Simulation summary

crystal & method & remark & hop frequency per pathway in the easiest direction at 25 °C [s⁻¹] & hop frequency per pathway in the easiest direction at 100 °C [s⁻¹] & hop frequency per pathway in the easiest direction at 250 °C [s⁻¹] & hop frequency per pathway in the easiest direction at 400 °C [s⁻¹] \\
\hline
isolated Pt adatom on strained Cu(110) (in-plane ε$_{xx}$ = ε$_{yy}$ = −3%) & transition-state theory on PBEsol with r2SCAN+rVV10's prefactor & not checked against measurements; the adatom is metastable, as it's lower once it enters or rearranges the surface & 11000 & 510000 & 3.9e+07 & 4.3e+08 \\